MgScNi intermetallic (space group #123), (1 0 1) surface plane, 9.1 Å thick; HSEsol; computed bandgap: 0.00 eV
neodymium iron silicide NdFe2Si2 (space group #139), (1 0 1) surface plane, 3.7 Å thick; DFT (PBEsol); mean nearest-neighbour (NN) spacing: 2.320 Å; slab thickness between the outermost nuclei: 3.081 Å; minimum interatomic distance: 2.228 Å
CsAsH (space group #12), (0 1 0) surface plane, 14.1 Å thick; MS0; ionization energy: 2.57 eV
LaNiIn (space group P-62m), (10-10) surface, 12.8 Å film; HSE06 hybrid DFT (remark: doubtful: it includes the strain energy of another functional's geometry); γ_surf: 1.11 J m⁻²
Ti3Al7 intermetallic (space group #12); DFT (PBEsol); DOS near EF (about ±0.2 eV): 0.479 states/eV per atom
VAgAl2 intermetallic (space group #123), (1 1 0) surface plane, 9.7 Å thick; HSE12s; WF: 4.44 eV
Sc4BBr3Cl2 (space group #12), (0 1 0) surface plane, 7.2 Å thick; r2SCAN meta-GGA; WF: 2.78 eV
chalcopyrite ZnGeP2 (space group #122); r2SCAN meta-GGA; a-axis length: 5.447 Å; length of lattice vector c: 10.73 Å; mass density: 4.172 g/cm3; mean nearest-neighbour (NN) spacing: 2.340 Å; average distance from P to its 4 nearest neighbors: 2.347 Å; vs expt.: a = 5.465, c = 10.771 Å (chalcopyrite, 298 K), density 4.17 g/cm³ (chalcopyrite)
CmPd3 (space group #221), neutral vacant Cm site, supercell of 32 atoms; r2SCAN meta-GGA; spin polarization near the Fermi level: 0.12 %; total spin moment per cell: 7.484 μB; max. atomic spin moment ms: 6.766 μB
Na2AcBiSe4 (space group P2/m), neutral Na vacancy (site 2 of 2), 32-atom cell, from the pure elements; HSE06 hybrid DFT (remark: doubtful: it includes the strain energy of another functional's geometry); ΔEf: 3.10 eV
beryllium cadmium zinc sulfide BeCd2ZnS4 (space group #160), (11-20) surface plane, 5.8 Å thick; r2SCAN meta-GGA; electron affinity: 3.69 eV
IrPt2CuAl8 intermetallic (space group #21), neutral vacant Pt site (next to 8 Al and 2 Ir), supercell of 36 atoms; DFT (PBEsol); DOS near EF (about ±0.4 eV): 0.407 states/eV per atom